Calculated properties

With HSE06, we obtain for an O vacancy with added H near the interface of Hf0.5Zr0.5O2/SiO2 on Si(001) (0.1 Å into the amorphous SiO2 from interface 2, the first interface of SiO2 with Hf0.5Zr0.5O2) (remark: one site in one model; the passivant doesn't stay bonded at the defect; its depth differs with its charge; not checked against measurements) a detachment energy of hydrogen as a free atom, with the charge state staying at +2 of 1.03 eV.
Calculations on the transition state for the gas-phase ligand-exchange reaction Ga(CH₃)₃ + GeH₄ → GaH(CH₃)₂ + GeH₃CH₃ (singlet-state reaction) with ωB97X-D3(BJ) yield an incipient Ge–C bond distance of 2.36 Å and a Mayer bond order (MBO) of the Ge–C bond being formed of 0.50.
With PBEsol, we obtain for 4-atom tin cluster on the (111) surface of rhodium (lowest-energy geometry found, no chemical reaction with the support) (remark: the same calculation in r2SCAN+rVV10 missed its lab check) a cluster binding energy per atom vs. separated adatoms on the surface (positive = bound) of 0.09 eV, a single-atom removal energy, referenced to an isolated adatom on the surface of 0.15 eV and a ΔE of fission into supported clusters of size 2 and 2 of 0.13 eV.
Calculations on an O atom (bonded to S, and to Mo of the surface) of intact adsorbed MeSO3H on 0.5 ML O(3-fold hollow)/Mo(110)-(2×1) (adsorbed at a surface density of 0.89 × 10¹⁴ per cm²) with PBEsol ΔSCF on r2SCAN+rVV10 geometries (remark: not checked against measurements; at best metastable, as a reacted form is lower) yield a core-level O 1s binding-energy shift (relative to O bonded to S in gaseous MeSO3H, 1.43 Å from its heavy neighbour, after adding the adsorbate-free surface's work function) of -1.14 eV.
With r2SCAN, we obtain for a nearest-neighbor N_O–Znᵢ pair in zincite (zinc oxide) (charge +1, C1 symmetry, local vibrational mode: the 2nd highest of 3 found about its light atoms) (remark: may lie within the host's longitudinal optical band) a kinetic energy distribution (KED) fraction for the N atom in the defect of 0.60, a kinetic energy fraction of the mode localized on a Zn neighbor at 1.96 Å from the defect N of 0.02 and an angle between the c axis and the displacement of the defect N atom of 80 °.
With PBEsol ΔSCF on r2SCAN+rVV10 geometries, we obtain for a Si atom (in Cl2HSi; bonded to H and 2 Cl, and to P of the surface) of reacted SiHCl3 (split into Cl2HSi (on P) and Cl (on In)) on clean InP(110) surface (adsorbed at a surface density of 0.68 × 10¹⁴ per cm²) (remark: not checked against measurements; other products may be lower) an EB(Si 2p3/2) − EB(Si 2p3/2 of gaseous SiHCl₃, site bonded to H and 3 Cl) of -2.30 eV.
Calculations on an In vacancy with added 2 H near the interface of amorphous HfO2 on amorphous In2O3 (3.0 Å into the amorphous In2O3 from interface 1) with HSE06 (remark: one site in one model; the glass itself may hold the carrier; includes a wider rearrangement of the stack; this method missed its lab check) yield a +5/+3 CTL referenced to the VBM of amorphous In₂O₃ of 0.96 eV, a +5/+1 CTL referenced to the VBM of amorphous In₂O₃ of 0.90 eV, a +3/+1 CTL referenced to the VBM of amorphous In₂O₃ of 0.85 eV and a +1/-1 CTL referenced to the VBM of amorphous In₂O₃ of 1.95 eV.
Calculations on a single Co adatom on the Cu(100) surface alloy with 25 at.% Zn in the outermost layer with transition-state theory on r2SCAN+rVV10 (remark: not checked against measurements; the added element's arrangement is assumed) yield a k_hop per path along the easiest direction (T = 25 °C) of 25 s⁻¹, a k_hop per path along the easiest direction (T = 100 °C) of 4300 s⁻¹, a k_hop per path along the easiest direction (T = 250 °C) of 1.6e+06 s⁻¹ and a k_hop per path along the easiest direction (T = 400 °C) of 4.2e+07 s⁻¹.
With r2SCAN, we obtain for a nearest-neighbor Zr_Si–Oᵢ pair in low quartz (silica) (total magnetic moment 1 μB for q = -1 and 0 μB for q = -2, metastable configuration at q = -1) (remark: such values missed their lab check) a structural relaxation energy of the q = -1 state from the atomic positions of the q = -2 state of 1.42 eV, a Huang–Rhys factor in charge state -1, starting from the geometry of charge state -2 of 41, an effective vibrational energy ħΩ of the charge -1 state along the -1/-2 configuration coordinate of 29 meV, a structural relaxation energy of the q = -2 state from the atomic positions of the q = -1 state of 1.96 eV, a Huang–Rhys factor in charge state -2, starting from the geometry of charge state -1 of 51 and an effective vibrational energy ħΩ of the charge -2 state along the -1/-2 configuration coordinate of 34 meV.
With r2SCAN with semicore states, we obtain for an O atom (bonded to 3 Zn at 1.91 to 1.96 Å) in a-Ga-Zn-O (cation ratio Ga:Zn = 1:5) (quenched sample no. 4, free of defects) (remark: such values missed their lab check; a learned potential made the glass) a ¹⁷O quadrupole coupling C_Q (eQV_zz/h) of 3.75 MHz.
Calculations on Al(CH₃CH(CH₂)CH₃)Cl₂ adspecies on the Al-terminated (101̄1) surface of Ni₂Al₃ with r2SCAN+rVV10//rev-vdW-DF2 (remark: the same calculation in rev-vdW-DF2 missed its lab check on binding energies) yield a ΔG_ads (harmonic approximation, 200 °C, 10 Pa) of -1.20 eV, a ΔG_ads (harmonic approximation, 300 °C, 10 Pa) of -0.91 eV and a ΔG_ads (harmonic approximation, 400 °C, 10 Pa) of -0.63 eV.
Calculations on the reaction CH3CH2CH2C* → CH3CH2CHC* + H* on Ni/Si-terminated NiSi(010) (axes b < a < c) with harmonic transition-state theory on r2SCAN+rVV10//rev-vdW-DF2 (remark: the same calculation in rev-vdW-DF2 missed its lab check on barriers) yield a log10 of the forward rate coefficient in s⁻¹ at 200 °C of 8.1, a log10 of the forward rate coefficient in s⁻¹ at 300 °C of 8.9, a log10 of the forward rate coefficient in s⁻¹ at 400 °C of 9.5 and a log₁₀(k_−1/s⁻¹), reverse step, per site with θ = 1 for each reacting adsorbate, T = 300 °C of 5.2.
With r2SCAN+rVV10, we obtain for the band of the symmetric Mo-O stretch of O bonded to Mo and Si (mixed with the Si-O stretch of O bonded to Mo and Si; one mode per cell) at the reacting site after the step O-H* + O-MoO2Cl* → (O)2MoO2* + HCl (earlier: MoO2Cl2 binds at O-H and loses Cl as HCl) on Si(100)-2×1 saturated with one OH and one H per dimer (OH groups aligned on one side of the row) (A_cell = 1.2 nm²) (remark: the product may have lower forms) an average interatomic distance in the bonds that stretch of 1.888 Å, a Cartesian IFC between the bonded atoms in the bond direction of 19.8 eV/Å² and a relative contribution of the named vibration to the band of 66 %.
With PBEsol on r2SCAN geometries, we obtain for Cr diffusion via vacancies in Ta₂N (ditantalum nitride) (P3̄1m) (substitutional on the Ta site, paired with V_Ta) a magnetic moment of Cr at the transition state of 0 μB.
With harmonic transition-state theory on r2SCAN+rVV10//rev-vdW-DF2, we obtain for CHC(O)CC(O)O* + O* -> CC(O)CC(O)O* + OH* on Ir (100) (remark: the same calculation in rev-vdW-DF2 missed its lab check on barriers) a log₁₀(k_−1/s⁻¹), reverse step, per site with θ = 1 for each reacting adsorbate, T = 300 °C of 8.5.
Calculations on the point defect Se_O in bixbyite indium oxide (Ia3̄) (q = +4, Se displaced from the lattice site on relaxation, similar to a vacancy–interstitial complex, without phonon–carrier scattering) with r2SCAN + T-matrix and Boltzmann transport (remark: this method missed its lab check on dopants that give free carriers; the defect's scattering is probably a little low) yield a defect density threshold for 10% suppression of κph at T = 300 K of 7.7e+18 cm⁻³ and a defect density threshold for 50% suppression of κph at T = 300 K of 1.4e+20 cm⁻³.
Calculations on the thermal ALD cycle Co(CO)₃(NO) / purge / (CH₃)₃CNH₂ / purge for Co on Co(0001) (doses: 10 Pa for 2 s then 100 Pa for 10 s, with 5 s purges) with a mean-field microkinetic model on rev-vdW-DF2 (worse than guessing on published processes) (remark: this model missed its lab check; may miss an oxide, with no Hubbard U; the model has no sink for the precursor's carbon, so any that stays limits growth; self-limited growth, with solid CoN (which is unstable to its elements at 300 °C, and so stands for an impure film) favoured) yield a net Co gain per ALD cycle at a substrate temperature of 200 °C of 0.27 atoms/nm².
With r2SCAN with HSE06 band edges, we obtain for the point defect Nb_Al in CuAu-I Ga₀.₅Al₀.₅As (ordered alloy) (remark: less sure for a partly filled d or f shell; a charge may not be stable) a charge-state transition level (2+/1+) referenced to the VBM of 0.12 eV and a charge-state transition level (2+/1+) under the CBM of 1.73 eV.
With PBEsol ΔSCF on r2SCAN+rVV10 geometries, we obtain for a surface Hf atom (bonded to 6 O, and to O of the adsorbate; 1.1 Å below the adsorbate-free surface's top heavy atom) beside intact adsorbed acetic acid on hydroxyl-covered monoclinic HfO₂(001) with a bridging OH density of 7.6 × 10¹⁴ cm⁻² (adsorbed at a surface density of 0.95 × 10¹⁴ per cm²) (remark: its lab check passed, but had no case like this; its calibration, in a metal, may not carry over; at best metastable, as a reacted form is lower; less sure for a transition metal in a compound) a Hf 4f7/2 core ionization energy (relative to the vacuum level of the surface with no adsorbate, calibrated using one experimental peak) of 21.07 eV.
Calculations on the ligand transfer Cl* + Al(CH3)3 → CH3* + AlCl(CH3)2, which hands CH3 to a top Cu atom (originally bonded to 3 Cl) on CuCl(110) surface (A = 1.60 nm² per surface cell) with ωB97M-V//r2SCAN+rVV10 (remark: r2SCAN+rVV10 missed its lab check on barriers; no saddle was found; the product has a lower form; the whole slab distorted, so it may not be the real surface) yield an Ea from the adsorbed state of 1.74 eV.
Calculations on a zero-bias MIM junction of FE HfO₂(111) (Pca2_1) with Ru(0001) on both sides (6 cation planes thick, hcp Ru strained to fit the film, abrupt single-domain model, polarization counted from cubic fluorite, with 1/2 N added for each outermost cation at its top interface, polarized toward the top interface) with r2SCAN+rVV10 (remark: not checked against measurements) yield a top-contact Schottky barrier for electrons minus that of the stoichiometric contact of 0.18 eV.
Calculations on Sc on Al's site next to Ti on Al's site in wurtzite AlN (P63mc) (charge 0, spin 1/2, about Cs symmetry, nucleus: Al with 4 N at 1.87 to 1.89 Å, 3.23 Å from the atom with the most spin, mean of 2 alike) with HSE06 (remark: the isotropic part lacks core polarization) yield an aluminum-27 A-tensor principal value closest to zero of 2.65 MHz, an intermediate-magnitude principal component of A(²⁷Al) of 3.40 MHz and a largest-magnitude principal component of A(²⁷Al) of 4.72 MHz.
With HSE06 on r2SCAN+rVV10 geometries, we obtain for perovskite BaTiO3 with 2 K for Ba and 2 Ta for Ti in 8 formula units (one quasi-random cell, stress-free) (remark: not checked against measurements) a formation energy relative to 0.75 perovskite BaTiO₃ + 0.25 perovskite KTaO₃ of 36.1 meV per formula unit.
With r2SCAN+rVV10, we obtain for a 4-atom Nb cluster on TiN(111) terminated by a complete O layer at the positions of the next N layer (remark: an idealized termination; this method missed its lab check; reactions weren't searched for, so a lower one may exist) an energy of a surface-bond-breaking form relative to the ground-state intact form of -1.72 eV.
With r2SCAN+rVV10, we obtain for the reaction Si-O + NH3 → Si-NH2 + H-O of one molecule with one Si-O bond in TiSi₂O₆ (amorphous) (bond with min. ETS among those tested) (remark: barely checked against measurements; a learned potential made the glass; probably about 0.2 eV too low, to judge by coupled cluster on molecules; the search is unsure in glasses with a metal; includes the molecule's move from another atom, where it may react more easily) an Ea (from the molecule's lowest state next to the bond) of 1.03 eV.
With harmonic transition-state theory on r2SCAN+rVV10//rev-vdW-DF2, we obtain for the reaction Co(tmeda)Cl2* → Co(tmeda)Cl* + Cl* on Si-terminated CoSi2(111) (tmeda: tetramethylethylenediamine) (remark: the same calculation in rev-vdW-DF2 missed its lab check on barriers) a log10 of the forward rate coefficient in s⁻¹ at 200 °C of 11.9, a log10 of the forward rate coefficient in s⁻¹ at 300 °C of 12.0, a log10 of the forward rate coefficient in s⁻¹ at 400 °C of 12.1, a log₁₀(k_−1/s⁻¹), reverse step, per site with θ = 1 for each reacting adsorbate, T = 300 °C of 11.8 and a log10 of the probability of reaction per surface impingement from the gas at 300 °C of 0.0.
With ωB97M-V/C-PCM//B3LYP-D4, we obtain for hydrolytic Si–N scission mediated by aqueous H₃PO₄ in a Si(OH)₃-NHSiF₃ cluster representing silicon nitride (3 additional explicit H₂O, etchant at 1 mol L⁻¹, associative reaction path) (remark: this method missed its lab check; the change with temperature is unreliable; ωB97M-V's Si-N barriers are far below those from measured etch rates) a log₁₀(k_TST/s⁻¹) per bond (80 °C, [etchant] = 1 M) of -1.4 and a log₁₀(k_TST/s⁻¹) per bond (160 °C, [etchant] = 1 M) of -0.8.
Calculations on a surface O atom (bonded to 3 Al, and to Co of the adsorbate; 0.1 Å below the adsorbate-free surface's top heavy atom) beside the adsorbed product of the step CCTBA → CO* + C11H10Co2O5* (CCTBA dissociates at its Co-C bond) on clean α-Al₂O₃(0001) surface (adsorbed at a surface density of 0.73 × 10¹⁴ per cm²) with r2SCAN ΔSCF on r2SCAN+rVV10 geometries (remark: its lab check passed, but had no case like this; the product may have lower forms) yield an O 1s core ionization energy (relative to the vacuum level of the surface with no adsorbate, calibrated using one experimental peak) of 535.25 eV, an O 1s BE shift from the substrate signal of -0.09 eV, an initial-state term of ΔEB(O 1s) relative to the substrate line of 0.10 eV and a final-state (screening) contribution to the O 1s binding energy shift from the substrate line of -0.19 eV.
With r2SCAN, we obtain for an extra Br atom in amorphous Ta2N (mean over cells, without zero-point energy) (remark: not checked against measurements; a cell of the glass isn't fully settled; the settled glass's own saddles weren't calculated, which makes the barrier unsure; an unconverged hop may be higher; for H in metallic glasses such barriers are mostly above the measured ones; a learned potential made the glass) a per-atom permeation barrier relative to gaseous Br₂ of 4.45 eV.
Calculations on the point defect Alᵢ in ZnInGaO₄ (indium gallium zinc oxide) (R3m) (ordered approximant, net defect charge +3 e) with r2SCAN yield an on-site force constant of Al along the softest direction of 12.2 eV/Å², an on-site force constant of Al along the intermediate principal axis of 20.0 eV/Å² and an Al self-force constant along the stiffest principal axis of 32.1 eV/Å².
Calculations on a V_O defect in the vicinity of the interface between a-Al₂O₃ and the (001) surface of SnO (2.8 Å into the SnO from interface 2, at a site bonded to 4 Sn, Fermi level at the VBM of SnO, against O2 molecules) with HSE06+D3(BJ) (remark: one site in one model; not checked against measurements) yield a formation energy for a defect charge of +1 of 4.16 eV and a formation energy for a defect charge of 0 of 4.16 eV.
With r2SCAN, we obtain for InGaZnO₄:P (R3m, 11.1% substitution on the Zn site, [P] = 1.4×10²¹ cm⁻³) (Ga and Zn ordered into separate layers, periodic C1h impurity centers in the neutral charge state, lattice vectors from r2SCAN before doping, SOC off) (remark: not checked against measurements; the host is distorted throughout the cell; another form is close in energy, and other methods may prefer it; the valence band edge is ill-defined) a change in energy with doping of the lowest level arising from valence band edge splitting of -0.258 eV, a VBM spectral weight (lowest split component) of 17 %, an energy shift upon doping of the second-lowest component of the split valence band maximum of 0.024 eV, a spectral weight of the second-lowest sublevel of the split valence band edge of 21 %, a shift upon doping of the third-lowest split VB-edge level of 0.196 eV and a spectral weight of the third-lowest level of the split top of the valence band of 15 %.